Simulation summary

## α-cristobalite SiO2(101) with 4.9 single silanols per nm², band of the skeletal bend at CH bonded to two C and Hf (the lower in wavenumber of 2 such; 2 modes per cell) at the reacting site before the step O-Hf(C5H5)(OH)2* + H2O → O-Hf(OH)3* + CpH (earlier: HfCp(NMe2)3 binds at O-H and loses NMe2 as HNMe2, then H2O replaces the grafted group's NMe2 with OH, releasing HNMe2 (twice)), 1.6 nm² cell
DFT-PBEsol results
remark: such values missed their lab check in r2SCAN+rVV10
harmonic wavenumber (intensity-weighted mean): 614 cm-1